Formula, Space group, System, Theory, Remark, Result
C, Fd-3m, "Hf on C's site, net spin 1 μB at charge +1 and 0 μB at charge 0", hybrid DFT (HSE06), -, mass-weighted displacement ΔQ between the charge states (+1/0) 1.75 amu^½ Å; largest displacement of an atom between the charge states (+1/0) 0.12 Å
"W at the [1-100](11-21) STGB in hcp Ru (tilt axis [1-100], boundary plane (11-21))", -, "substituting for Ru on the boundary plane, one solute atom per 0.84 nm²", DFT (r2SCAN), this method missed its lab check, segregation energy from a substitutional site in bulk Ru (negative if bound) -0.13 eV
gaseous ZrCp(NMe2)2, -, name: (cyclopentadienyl)bis(dimethylamido)zirconium, binary-encounter-Bethe (BEB) theory on Hartree-Fock orbitals with an ωB97M-V threshold, not checked against measurements; Hartree-Fock's electronic state may differ from DFT's, "electron-impact ionization rate coefficient (Maxwellian electrons, kT = 2 eV) 2.5e-15 m³/s; electron-impact ionization rate coefficient (Maxwellian electrons, kT = 3 eV) 1.2e-14 m³/s; electron-impact ionization rate coefficient (Maxwellian electrons, kT = 5 eV) 5.4e-14 m³/s; electron-impact ionization rate coefficient (Maxwellian electrons, kT = 10 eV) 2.4e-13 m³/s"
tetragonal GeO2, -, "point defect Cu_{Ge}, charge -1, spin 1, about D2h symmetry, nucleus: O with 3 Ge at 1.87 to 1.91 Å, 4.43 Å from the atom with the most spin, mean of 8 alike", hybrid DFT (HSE06), -, isotropic ¹⁷O hyperfine coupling a -0.83 MHz; axial ¹⁷O hyperfine coupling b (A∥ = a + 2b) -0.65 MHz; quadrupole coupling eQVzz/h of ¹⁷O 8.14 MHz; field-gradient asymmetry η 0.12; net spin on the atom (in its Voronoi cell) 0.006 electrons; net p spin on the atom (in its PAW sphere) 0.005 electrons